At the RPBE ΔSCF on r²SCAN+rVV10 geometries level, a Cl atom (bonded to Ta) of intact adsorbed TaCl5 on bare TiN(100) surface (adsorbed at an areal density of 0.86/nm²) (remark: not checked against measurements; a charge-transfer final state, so the main line may lie higher) shows a ΔE_B(Cl 2p3/2) + Φ(adsorbate-free surface), relative to the average over 5 Cl bonded to Ta in gaseous TaCl5 of -5.25 eV.

According to HSE06 ΔSCF on r²SCAN+rVV10 geometries, a Cl atom (in Cl3Ti; bonded to Ti, and to Hf of the surface) of the adsorbed product of the step TiCl3* → TiCl2* + Cl* (earlier: TiCl4 dissociates at its bond to Cl) on clean (-111)-oriented monoclinic HfO2 surface (adsorbed at an areal density of 0.76/nm²) (remark: not checked against measurements; the product may have lower forms) has a Cl 2p3/2 core-electron binding energy shift (ΔCEBE) relative to Cl bound to Ti in an isolated TiCl4 molecule of -1.41 eV.